compound & symmetry & case & method & net magnetic moment μ [Bohr magnetons per atom] \\
\hline
scheelite-type potassium perruthenate & - & +4.5% (110) biaxial strain, out-of-plane dimension fixed & PBEsol & 0.17 \\
tetragonal ScFe$_4$Al$_8$ & I4/mmm, tetragonal & - & PBE & 0.40 \\
Li2NiAlO4 & C2/m & - & optB88-vdW & 0.12 \\
cubic Sr$_2$CoWS$_6$ & Fm$\bar{3}$m, cubic & P = 4 GPa & LDA & 0.10 \\